Simulation summary

MoPtS3Se (Pm) by r2SCAN+rVV10 => density of states within about 0.2 eV of the Fermi level 0.222 states/eV per atom, largest spin moment on one atom 0.182 μB
SnSTe (P3m1), 2D sheet, 4 layers by PBE+D3(BJ) => density of states within about 0.2 eV of the Fermi level 0.331 states/eV per atom
In(001) slab (I4/mmm), 8.6 Å film by DFT (PBEsol) (remark: doubtful) => density of states within about 0.2 eV of the Fermi level 0.581 states/eV per atom
HfTaC2 (P4/mmm) by DFT (PBE) => density of states within about 0.2 eV of the Fermi level 0.273 states/eV per atom, mean Fermi velocity 7.866 10⁵ m/s
TaGe2, (0001) surface slab, about 11 Å thick by DFT (PBEsol) => density of states within about 0.2 eV of the Fermi level 0.711 states/eV per atom
rhombohedral Bi(11-20) slab (R-3m), 11.5 Å film by DFT (PBE) (remark: doubtful) => density of states within about 0.2 eV of the Fermi level 0.123 states/eV per atom
CsCl-type RuSi(110) slab (Pm-3m), 4.2 Å film by PW91 => density of states within about 0.2 eV of the Fermi level 0.752 states/eV per atom
ZrMo2S6 (Cm), 2D sheet, 2 layers by SCAN => density of states within about 0.2 eV of the Fermi level 0.531 states/eV per atom
TiGeSi(001) slab (C2/c), 6.5 Å film by DFT (PBEsol) => density of states within about 0.2 eV of the Fermi level 0.995 states/eV per atom
Zr2Ti2NbN5 (Immm), (010) surface, 4.4 Å film by DFT (PBEsol) => density of states within about 0.2 eV of the Fermi level 0.578 states/eV per atom
Nb2Cr2CN(110) slab (P4mm), 4.3 Å film by r2SCAN meta-GGA (remark: doubtful) => density of states within about 0.2 eV of the Fermi level 0.503 states/eV per atom
Ti5Nb (Cm), (010) surface, 8.5 Å film by optB88-vdW => density of states within about 0.2 eV of the Fermi level 1.473 states/eV per atom
fcc Ni(111) slab, 4.0 Å film by DFT (PBEsol) => density of states within about 0.2 eV of the Fermi level 1.889 states/eV per atom, spin polarisation near the Fermi level -81.36 %, largest spin moment on one atom 0.730 μB
Al(001) slab (Fm-3m), 6.0 Å film by r2SCAN+D4 (remark: doubtful) => density of states within about 0.2 eV of the Fermi level 0.327 states/eV per atom
ZrMo2N3(010) slab (Cmc2_1), 22.5 Å film by DFT (PBEsol) => density of states within about 0.2 eV of the Fermi level 0.371 states/eV per atom
MnP-type CrP by DFT (PBEsol) => density of states within about 0.2 eV of the Fermi level 0.886 states/eV per atom
InBi (P4/nmm) by WC => density of states within about 0.2 eV of the Fermi level 0.295 states/eV per atom, mean Fermi velocity 6.425 10⁵ m/s
hcp Ir(11-20) slab, 5.5 Å film by DFT-LDA => density of states within about 0.2 eV of the Fermi level 1.714 states/eV per atom
Zr2Si(101) slab (I4/mcm), 4.1 Å film by vdW-DF-cx => density of states within about 0.2 eV of the Fermi level 1.045 states/eV per atom
HfMoN2(100) slab (Pnnm), 5.0 Å film by DFT-LDA => density of states within about 0.2 eV of the Fermi level 0.787 states/eV per atom
1T-TiSSe, 2D sheet, 1 layer by DFT-LDA => density of states within about 0.2 eV of the Fermi level 0.283 states/eV per atom
NiAl7(11-20) slab (P-6m2), 4.2 Å film by DFT (PBE) (remark: doubtful) => density of states within about 0.2 eV of the Fermi level 0.438 states/eV per atom
GdCuAs2(100) slab (P4/nmm), 5.9 Å film by DFT (PBE) (remark: doubtful) => density of states within about 0.2 eV of the Fermi level 0.545 states/eV per atom, spin polarisation near the Fermi level -2.19 %
CrAu4(110) slab (I4/m), 13.9 Å film by r2SCAN meta-GGA => density of states within about 0.2 eV of the Fermi level 0.361 states/eV per atom, spin polarisation near the Fermi level 28.34 %, largest spin moment on one atom 3.938 μB